DFT results

Crystal & Symmetry & Theory & Formation energy from the elements [eV per atom] & experimental value \\
\hline
NiBiO$_{2}$F & Cc & DFT (r2SCAN) & -1.55 & - \\
Y$_{2}$Zr$_{2}$O$_{7}$ (yttrium zirconate) & Cm & DFT (r2SCAN) & -3.78 & Y2Zr2O7 (Fm-3m): formation enthalpy -985.18 kcal/mol (298 K) \\
Zn2SnO4(CO2) & R-3m & r2SCAN+rVV10 & -1.44 & - \\
TiTeF$_{8}$ & P2$_{1}$/c & r2SCAN+rVV10 & -2.98 & - \\
Ti$_{3}$Al$_{2}$O$_{5}$ & P$\bar{1}$ & r2SCAN+U & -2.66 & - \\
CrP$_{2}$O$_{7}$ & P2$_{1}$ & r2SCAN+U & -2.28 & - \\
Mo$_{2}$WO$_{7}$ & Pc & r2SCAN+rVV10 & -2.20 & - \\
Ru$_{2}$SrAs$_{2}$ & I4/mmm & DFT (r2SCAN) & -0.77 & - \\
Nb$_{33}$B$_{6}$N$_{14}$ & P321 & DFT (PBEsol) & -0.99 & - \\
Ge$_{3}$WN$_{6}$ & P3m1 & DFT (r2SCAN) & -0.26 & - \\
Cr$_{4}$Co$_{3}$LuO$_{12}$ & Im$\bar{3}$ & DFT (r2SCAN) & -2.12 & - \\
MnAlO$_{4}$H & Pm & r2SCAN+rVV10 & -2.31 & - \\
BaSO$_{4}$ (barium sulphate) & I4$_{1}$/amd & DFT (r2SCAN) & -2.41 & BaSO4 (Pnma): formation enthalpy -1465 kJ/mol, or -2.531 eV/atom (298.15 K) \\
HoNiPb₅ & Pm & DFT (r2SCAN) & -0.19 & - \\
Au$_{4}$S & P$\bar{1}$ & r2SCAN+rVV10 & 0.00 & - \\
MoScAgO$_{5}$ & Cmce & DFT (r2SCAN) & -2.31 & - \\